Calculated properties

When Si at the Σ13 (320)[001] symmetric tilt grain boundary in fcc Cu (substituting for Cu 1.3 Å from the boundary plane, one solute atom per 0.69 nm²) is calculated with DFT (r2SCAN) (remark: this method missed its lab check), the segregation energy from a substitutional site in bulk Cu (negative if bound) is -0.04 eV. When Co at the coincidence interface of Cu(111) with Ta-terminated rock-salt TaN(111) (one solute atom per 0.72 nm², matched at 13:9 surface cells, rotated by 13.9°, TaN strained by -2.3% and -2.3%) is calculated with RPBE (remark: not checked against measurements; an idealized interface, with no sites tried inside the TaN; the partner has distorted), the segregation energy from a substitutional site in bulk Cu (negative if bound) (most stable site) is -0.38 eV.